Simulation summary

When ordered CdS0.25Se0.25Te0.5 (#156) is calculated with PBE, the min. optical phonon freq. at Γ (imag. as negative) is 26.89 cm-1.
When SnWO5 (Pm) is calculated with PET-OMat-S (machine-learned potential), the min. optical phonon freq. at Γ (imag. as negative) is 51.01 cm-1.
We ran PBE on Ti2SiGe (C2/m) and found that its min. optical phonon freq. at Γ (imag. as negative) is 74.24 cm-1.
When ordered GeS0.5Se0.5 (#38) is calculated with LDA, the min. optical phonon freq. at Γ (imag. as negative) is -112.3 cm-1.
We ran PET-MAD-S 1.6 (machine-learned potential) on ordered W0.5Mo0.5Ge0.5Si1.5 (#8) and found that its min. optical phonon freq. at Γ (imag. as negative) is 157.9 cm-1.
When ordered Sc0.25Ga0.5Al0.25N (#156) is calculated with PET-OMAD-S (machine-learned potential), the min. optical phonon freq. at Γ (imag. as negative) is 100.1 cm-1.
We ran PET-MAD-S 1.6+D3(BJ) (machine-learned potential) on Cd2SeTe (R3m) and found that its min. optical phonon freq. at Γ (imag. as negative) is 30.41 cm-1.
When Ca3 Se1 Si1 (#74) ((001)-plane biaxial strain: -1%) is calculated with r2SCAN, the min. optical phonon freq. at Γ (imag. as negative) is -67.94 cm-1.
When cubic perovskite lead metastannate is calculated with PBEsol, the min. optical phonon freq. at Γ (imag. as negative) is -114.2 cm-1.
We ran PBE on a 2D sheet of ordered MoSeTe0.5S0.5 and found that its min. optical phonon freq. at Γ (imag. as negative) is 95.69 cm-1.
When Au2 Cl3 P3 Ta2 (#38) is calculated with MACE-MPA-0 (machine-learned potential), the min. optical phonon freq. at Γ (imag. as negative) is 25.51 cm-1.
We ran PBE on hcp cadmium (+1.5% [11-20] uniaxial strain) and found that its min. optical phonon freq. at Γ (imag. as negative) is 40.71 cm-1.